Calculated properties

monoclinic SnNbS2Se2 (#12); HSE06+D3(BJ); calculated band gap Eg: 0.00 eV
hexagonal AlGaPd2Mg4(11-20) surface (#187), 4.4 Å film; HSE06; calculated band gap Eg: 0.00 eV
orthorhombic Ru2BaO6(100) surface (#55), 6.0 Å film; PBEsol+DMFT; calculated band gap Eg: 0.00 eV
cubic Mg8SiSn3(111) surface (#221), 7.7 Å film; GW (G₀W₀@r²SCAN); calculated band gap Eg: 1.10 eV